* orthorhombic TaNbP2 in Pmm2, (110)-oriented surface, thickness t = 5.9 Å: GGA-PBEsol surface energy per unit area 2.56 J m-2
* face-centered cubic Pd, (001)-oriented surface, thickness t = 9.7 Å: LDA+SOC computed VBM–CBM gap 0.00 eV; vs experimental value: bulk Pd (Fm-3m): band gap 0 eV (a metal, no gap)
* MgYAg in P31m, Sr substituting for Y, 1 in 9: vdW-DF2 average DOS within approximately ±0.4 eV of the Fermi level 0.859 states/eV per atom
* rock-salt PbTe, (001)-oriented surface, thickness t = 12.9 Å: rev-vdW-DF2 ionisation energy 4.73 eV; vs experimental value: PbTe (Fm-3m): ionisation energy 5 eV (photoemission threshold)
* trigonal MnHgSSe in P3m1, (11-20)-oriented surface, thickness t = 4.1 Å: SevenNet-0 (machine-learned potential) surface energy per unit area 0.23 J m-2
* cubic Be5Au in F-43m, substitutional Si impurity at the Be site (SiBe) (6-fold site), 2.5% Si doping: GGA-PBE cell length a 6.150 Å, mean distance between the dopant and its 6 nearest neighbours 2.229 Å, relative variation of the volume per atom 1.834 %
* MoTe4Br in P-1, Cl substituting for Te (site 3 of 4), 1 in 16: PBE+D3(BJ) (remark: doubtful) total magnetization of the cell 1 Bohr magnetons
* Ga5P3As2 in Cm, neutral Ga vacancy (site 1 of 5), 30-atom cell, from the pure elements: MACE-MPA-0 (machine-learned potential) formation energy 2.34 eV
* trigonal CsRbCl2 in P-3m1, (10-10)-oriented surface, thickness t = 16.0 Å: GGA-PBE ionisation energy 6.25 eV
* rhombohedral Al2SeS in R3m, neutral missing Al atom (VAl) (site 1 of 4), periodic cell with 32 atoms: PBE+D3 (remark: doubtful: the moment doesn't fit the electron count, so bands are partly filled on this k-mesh) total magnetization of the cell 0.556 Bohr magnetons, max. atomic spin moment ms 0.023 Bohr magnetons
* CoAu in P4/mmm: r²SCAN average DOS within approximately ±0.2 eV of the Fermi level 0.511 states/eV per atom, average electron speed at the Fermi level 5.064 10⁵ m/s, spin polarisation of the electronic states near the Fermi level -51.76 %, max. atomic spin moment ms 2.118 Bohr magnetons
* GaAlN2 in Pmc21, neutral Ga vacancy, 32-atom cell: GGA-PBE computed largest gap near EF 2.182 eV, computed electronic gap between occupied and empty levels 0.358 eV
* monoclinic As4P3I3 in Cm, nanosheet, 1 layer thick: HSEsol (remark: doubtful) conduction band minimum below the vacuum level 5.03 eV
* monoclinic SnSi3CGe3 in Cm, (010)-oriented surface, thickness t = 9.6 Å: GGA-PBE (remark: doubtful: it includes the strain energy of another functional's geometry) surface energy per unit area 1.01 J m-2
* orthorhombic GeSnO4 in Cmmm, (010)-oriented surface, thickness t = 10.0 Å: GGA-PBE ionisation energy 7.17 eV
* Al5GaSe6, nanosheet: PET-MAD-S 1.6 (machine-learned potential) formation energy per atom -0.80 eV per atom